Within harmonic transition-state theory on optB88-vdW//rev-vdW-DF2, the splitting of adsorbed AlH(CH3)2 into adsorbed Al(CH3)2 and one hydrogen adatom on the Al-terminated (001) face of theta-phase CuAl2 precovered with chlorine at an areal density of 9.6 atoms/nm² (1.46 nm² cell) (remark: the same calculation in rev-vdW-DF2 missed its lab check on clean surfaces' barriers; the layer has a lower arrangement that the search missed; the surface itself rearranges; the layer rearranges into a higher form than its reference, and a lower one may exist; may include a further rebuilding of the surface; any barrier to entering the layer is left out) is found to have a log10 γ (reaction probability per gas-phase collision with the surface, no blocking by the layer, 300 °C) of 0.0. Within harmonic transition-state theory on rev-vdW-DF2, the reaction Ir(C2H4)2(Cp)* → Ir(cyclo[CCHCHCHCH])(C2H4)2* + H* on Ir(111) precovered with 5.0 O per nm² (1.61 nm² cell) (remark: this method missed its lab check on clean surfaces' barriers; the barrier may be too low, as DFT didn't follow the whole path; any barrier to entering the layer is left out; no saddle, as the path falls straight to the products; may be too fast, as any rise to the separated fragments isn't counted) is found to have a log10 γ (reaction probability per gas-phase collision with the surface, no blocking by the layer, 300 °C) of 0.0. the decomposition of surface-bound HCOOH to surface-bound HCOO and H on Mo(321) with 10.8 coadsorbed F atoms per nm² (1.11 nm² cell) was studied in harmonic transition-state theory on r2SCAN+rVV10//rev-vdW-DF2 (remark: the same calculation in rev-vdW-DF2 missed its lab check on clean surfaces' barriers; any barrier to entering the layer is left out), where its log10 γ (reaction probability per gas-phase collision with the surface, no blocking by the layer, 300 °C) equals -2.1. the reaction Co(iPr-amd)2* → Co(CH3CH(CH2)NC(CH3)NCH(CH3)CH3)(iPr-amd)* + H* on Co/Si-terminated CoSi(100) precovered with 2.6 CH3 per nm² (1.56 nm² cell, iPr-amd: N,N'-diisopropylacetamidinate) was studied in harmonic transition-state theory on rev-vdW-DF2 (remark: this method missed its lab check on clean surfaces' barriers; may be too fast, as any rise to the separated fragments isn't counted), where its log10 γ (reaction probability per gas-phase collision with the surface, no blocking by the layer, 300 °C) equals 0.0. Within harmonic transition-state theory on r2SCAN+rVV10//rev-vdW-DF2, the reaction AlH3(N(CH3)3)* → AlH3* + N(CH3)3* on Al/Ir-terminated IrAl(110) precovered with 2.9 PF3 per nm² (1.02 nm² cell) (remark: the same calculation in rev-vdW-DF2 missed its lab check on clean surfaces' barriers; only an estimate, as no saddle converged; may be too fast, as any rise to the separated fragments isn't counted) is found to have a log10 γ (reaction probability per gas-phase collision with the surface, no blocking by the layer, 300 °C) of 0.0. Within harmonic transition-state theory on r2SCAN+rVV10//rev-vdW-DF2, the reaction RuCl2(CO)3* → RuCl2(CO)2* + CO* on Ru(0001) precovered with 11.8 Si per nm² (1.02 nm² cell) (remark: the same calculation in rev-vdW-DF2 missed its lab check on clean surfaces' barriers; the layer has a lower arrangement that the search missed; the barrier may be too high, as the path starts above the reactants' lowest state; the surface itself rearranges; the layer rearranges into a lower form than its reference; may be too fast, as any rise to the separated fragments isn't counted) is found to have a base-10 logarithm of the reactive sticking coefficient at 300 °C of 0.0. the elementary step *O3 → *O2 + *O on Rh(211) in the presence of 1.7 adsorbed MeCp per nm² (1.78 nm² cell) was studied in harmonic transition-state theory on RPBE//rev-vdW-DF2 (remark: the layer has a lower arrangement that the search missed; no saddle was found on the path), where its log10 γ (reaction probability per gas-phase collision with the surface, no blocking by the layer, 300 °C) equals 0.0. Within harmonic transition-state theory on optB88-vdW//rev-vdW-DF2, the decomposition of adsorbed MoOCl4 to adsorbed MoCl4 and adsorbed O on silicon-terminated tetragonal MoSi2(112) with 16.9 extra silicon atoms preadsorbed per square nanometer (1.24 nm² cell) (remark: the same calculation in rev-vdW-DF2 missed its lab check on clean surfaces' barriers; the layer has a lower arrangement that the search missed; the surface itself rearranges; counts from the reactant's rearranged layer; only an estimate, as no saddle converged) is found to have a base-10 logarithm of the reactive sticking coefficient at 300 °C of 0.0.